Simulation summary

Crystal	Space group	System	Method	Remark	Result
the asymmetric 52.2° grain boundary (3 -4 0)/(2 -11 10) (Σ75) in bcc Ta	-	-	r²SCAN + Landauer transport	this method missed its lab check; may depend on the cell's size; may not be converged	specific resistance 0.797 fΩ m²; mean electron reflection probability (incident from the (3 -4 0) grain) 57.8 %; mean electron reflection probability (incident from the (2 -11 10) grain) 57.6 %; Landauer conductance per area 0.7245 ×10¹⁵ S/m²
SiO₂(101) (α-cristobalite, single SiOH: 4.9 nm⁻²)	-	O atom (in C10H18HfNO; bonded to C and Hf; accepting an H bond from O) of the adsorbed product of the step O-Hf(C5H5)(NMe2)2* + iPrOH → O-Hf(C5H5)(NMe2)(OiPr)* + HNMe2 (earlier: HfCp(NMe2)3 binds at O-H and loses NMe2 as HNMe2), coverage 0.61 per nm²	HSE06 ΔSCF on r²SCAN+rVV10 geometries	not checked against measurements; the product may have lower forms	core-level O 1s binding-energy shift (relative to O bonded to H and C in gaseous iPrOH) -1.66 eV
reaction Si(OH)₂F-SiH₃ + HF (Si-Si cleavage, aqueous, Si cluster model)	-	3 further explicit waters, etchant at 1 mol/L, associative path	ωB97M-V/SMD//B3LYP-D4	this method missed its lab check	gas-phase electronic part of the Gibbs energy barrier at 25 °C 91.4 kJ/mol; continuum solvation part of the Gibbs energy barrier at 25 °C -60.8 kJ/mol; zero-point part of the Gibbs energy barrier at 25 °C 3.5 kJ/mol; thermal enthalpy part of the Gibbs energy barrier at 25 °C 0.1 kJ/mol; entropic (-TΔS) part of the Gibbs energy barrier at 25 °C 47.4 kJ/mol
vacuum-separated HfO₂ (111) slab containing 2 cation layers and constructed from the monoclinic structure (space group P21/c)	-	with 4 × (O replaced by 2 F) on each face per 49 Å² cell	HSE06 on r²SCAN+rVV10 geometries	not checked against measurements; it may have no barrier to the lower form; only metastable	surface energy (mean of both faces, relative to the crystal and free HF and H2O at 0 K) -0.6 J/m²; energy relative to the bulk monoclinic (P21/c) phase and free HF and H2O at 0 K -478.4 meV per cation; energy change from the bare film (per O replaced by 2 F, taking up HF and giving off H2O, negative if favorable) -1.479 eV; magnitude of the difference between its faces' vacuum levels 0.00 eV; change in ionisation energy from the bare film (from the bulk band edge, mean of both faces) 2.98 eV
CuAu-I ordered InGaAs₂	P4̄m2	S-on-As substitution, In and Ga in alternate (001) planes (the real alloy is mostly random), charge +1	r²SCAN	such values missed their lab check; one k-point can split like atoms by about 0.3 eV	initial-state As 3d binding-energy shift from the perfect crystal (mean over 4 atoms 4.0 Å from the defect's centre) 0.26 eV; initial-state As 3d binding-energy shift from the perfect crystal (mean over 4 atoms 4.1 Å from the defect's centre) 0.25 eV; initial-state As 3d binding-energy shift from the perfect crystal (mean over 3 atoms 4.3 Å from the defect's centre) 0.24 eV
β-Si3N4(0001) with 6.0 NH2 and 6.0 NH per nm²	-	O atom (in C2H4O; bonded to C, and to Si of the surface; accepting an H bond from N) of reacted MeCHO (turned into C2H6NO (with NH2 from the slab, on Si)), coverage 0.67 per nm²	r²SCAN ΔSCF on r²SCAN+rVV10 geometries	not checked against measurements; other products may be lower	core-level O 1s binding-energy shift (relative to O bonded to C in gaseous MeCHO) -3.10 eV; initial-state part of the O 1s shift (relative to O bonded to C in gaseous MeCHO) -1.23 eV; final-state (screening) part of the O 1s shift (relative to O bonded to C in gaseous MeCHO) -1.87 eV
gas-phase dissociative electron attachment e⁻ + Hdmae → NMe2 + CH2CH2OH⁻	-	parent molecule: 2-dimethylaminoethanol	B2GP-PLYP-D3(BJ)//ωB97X-D3(BJ)	not checked against measurements	thermochemical threshold energy at 0 K 2.75 eV
reaction RuCp2* → Ru(cyclo[CCHCHCHCH])(Cp)* + H* on Ru/Si-terminated CsCl-type RuSi(110)	-	-	RPBE//rev-vdW-DF2	the barrier may be too low, as DFT didn't follow the whole path; the reactant is unbound in this method, so this means little	activation barrier from the adsorbed reactant 0.67 eV
cobalt–lead neutral-atom pair in isolation	-	lowest electronic state found, relative to the separate atoms	scalar-relativistic Hartree-Fock	not checked against measurements; lacks spin-orbit coupling, which matters here	interaction energy (1 Å apart) 196.7 eV; interaction energy (1.1 Å apart) 129.0 eV; interaction energy (1.2 Å apart) 85.43 eV; interaction energy (1.3 Å apart) 56.93 eV; interaction energy (1.4 Å apart) 37.63 eV; interaction energy (1.5 Å apart) 25.16 eV
gas-phase dissociation Mg(OH)(OiPr)⁻ → Mg(OH)⁻ + OiPr	-	-	ωB97M-V//ωB97X-D3(BJ)	not checked against measurements	dissociation energy at 0 K 3.20 eV
non-crystalline InGaZnO₄ formed by cooling at 270 kelvin per picosecond	-	O atom (bonded to 2 Ga and 2 Zn at 1.90 to 2.26 Å), defect-free, quenched sample 3	HSE06 on r²SCAN geometries	such values missed their lab check; a learned potential made the glass	quadrupole coupling C_Q of ¹⁷O 4.50 MHz
sulfur–strontium neutral-atom pair in isolation	-	lowest electronic state found, head-on collision, by centre-of-mass energy	scalar-relativistic PBE0	not checked against measurements	distance of closest approach (at 1000 eV) 0.529 Å; distance of closest approach (at 3000 eV) 0.3537 Å